Calculated properties

| crystal | space group | case | method | remark | result |
|---|---|---|---|---|---|
| Al1 Ga1 Sb2 | P-4m2 | gallium-site rhenium, ordered compound, μ<sub>i</sub> set to the pure elements | rev-vdW-DF2 with HSE06 band edges | not checked against measurements | defect formation energy with E<sub>F</sub> halfway between the VBM and CBM 3.65 eV; ground-state defect charge for E<sub>F</sub> − E<sub>V</sub> = E<sub>g</sub>/2 0.00 e |
| Si dangling bond with two Si and one O back bonds near the Si(001)/HfO<sub>2</sub> interface | - | 0.4 Å into the Si from interface 1, the upper (001) face of Si against HfO2, total charge 0, reaction: Si-H + H2O → Si-OH + H2 | RPBE + transition-state theory with a kT/h prefactor | one path at one site in one model; more than one step, with one saddle converged; the reactants have a lower arrangement; the start differs between HSE06 and r2SCAN; not checked against measurements | lg(k<sub>f</sub>/s⁻¹), ZPE-corrected, at 125 °C 0.3; lg(k<sub>f</sub>/s⁻¹), ZPE-corrected, at 400 °C 5.7 |
| dissociation of adsorbed Si<sub>3</sub>H<sub>8</sub> into adsorbed SiH<sub>3</sub>SiH<sub>2</sub> and SiH<sub>3</sub> on the Si-terminated (111) surface of C54 TiSi<sub>2</sub> carrying 5.9 I atoms per nm² | - | A = 1.36 nm² | RPBE//rev-vdW-DF2 | not checked against measurements; it may split as it lands; the layer rearranges into a higher form than its reference, and a lower one may exist; the surface itself rearranges; the layer has a lower arrangement that the search missed | reaction energy E<sub>rxn</sub>, non-interacting separate adsorbates 0.58 eV |
| CH<sub>3</sub>OH* → CH<sub>3</sub>* + OH* on CO-precovered Ir(211) (9.1 CO/nm²) | - | A = 1.09 nm² | r2SCAN+rVV10//rev-vdW-DF2 | the same calculation in rev-vdW-DF2 missed its lab check on clean surfaces' barriers; only an estimate, as no saddle converged | barrier height from the adsorbed reactant to the transition state 1.80 eV; E<sub>a</sub>,rev (from separately adsorbed products) 1.40 eV; apparent activation energy relative to the gas-phase reactant 0.94 eV; change in transition-state energy from the clean surface, with both energies relative to the gas 0.45 eV |
| GeO<sub>2</sub> (amorphous) | - | one Ar atom, static structure, most stable location in one simulation box, center-to-nearest-atom distance in undisturbed glass: 2.87 Å, shortest contact: Ar···O 2.99 Å | r2SCAN+rVV10 | a learned potential made the glass | harmonic vibrational frequency of the guest's highest mode with the glass atoms frozen 100 1/cm; guest harm. vib. freq. (2nd highest, glass fixed) 70 1/cm; 3rd highest harmonic vibrational wavenumber of the guest in the rigid glass 50 1/cm |
| (101)-oriented alpha-cristobalite SiO<sub>2</sub> with 4.9 Q3 Si-OH surface sites per nm² | - | band of the C-H stretch of CH bonded to two C and Ru (5 modes per cell) at the reacting site before the step O-Ru(C5H5)* + H2O → O-Ru(OH)* + CpH (earlier: RuCp2 binds at O-H and loses Cp as CpH), simulation cell of 1.6 nm² | GGA-PBEsol | not checked against measurements; rough, from few k-points | integrated IR absorption intensity per cell, summed over both in-plane polarisations 14 km/mol |
| monoclinic ZrO2 | P21/c | C on O's site, on the O site with 4 Zr neighbours at a mean 2.21 Å, net spin 0 μB at charge 0 and 1 μB at charge -1, in a metastable form at charge 0 | DD-r2SCAN | one charge is never the lowest (negative U) | (0/1-) acceptor level above the valence band 2.63 eV; (0/1-) acceptor level below the conduction band 3.38 eV |
| the reaction CH2NH2* → CH2* + NH2* on Al/Ru-terminated RuAl(110) | - | - | optB88-vdW//rev-vdW-DF2 | the same calculation in rev-vdW-DF2 missed its lab check; further bonds break past the saddle | barrier height from the adsorbed reactant to the transition state 0.97 eV |
| the reaction CH3OH* + Cl* → CH3O* + HCl* on Mo(110) precovered with 8.9 Cl per nm² | - | 1.12 nm² cell | harmonic transition-state theory on optB88-vdW//rev-vdW-DF2 | the same calculation in rev-vdW-DF2 missed its lab check on clean surfaces' barriers; the saddle has no imaginary mode on a rigid slab | log₁₀(k<sub>1</sub>/s⁻¹), forward step, per site with θ = 1 for each adsorbed reactant, T = 200 °C 3.6; log₁₀(k<sub>1</sub>/s⁻¹), forward step, per site with θ = 1 for each adsorbed reactant, T = 300 °C 4.6; log₁₀(k<sub>1</sub>/s⁻¹), forward step, per site with θ = 1 for each adsorbed reactant, T = 400 °C 5.3 |
| Si<sub>2</sub>Cl<sub>6</sub>* → 2 SiCl<sub>3</sub>* on mixed Ni/Si-terminated NiSi(111) with 6.9 CO/nm² preadsorbed | - | A = 1.16 nm² | RPBE//rev-vdW-DF2 | the surface itself rearranges; only an estimate, as no saddle converged | apparent activation energy relative to the gas-phase reactant 4.60 eV |
| aluminum arsenide (AlAs) | F-43m | [11-2] shear on (111) at fixed hydrostatic p = 4 GPa, other σ<sub>ij</sub> relaxed, σ and ε taken with respect to the unsheared state at p | r²SCAN | - | relative volume change at 21% shear strain -1.6 %; relative volume change at 24.5% shear strain -2.2 %; relative volume change at 28% shear strain -2.9 %; relative volume change at 31.5% shear strain -3.7 %; relative volume change at 35% shear strain -4.6 %; relative volume change at 38.5% shear strain -5.6 % |
| HCl/GaAs(110) (4.4 molecules nm⁻² adsorbed on the clean surface) | - | cell area 1.35 nm² | r2SCAN+rVV10 | from a provisional projection | average ICOHP of the Cl-Ga bonds for added Cl coordinated to 1 Ga -6.59 eV; average covalent bond order ICOBI between Cl and Ga for newly added Cl bonded to 1 Ga 0.89 |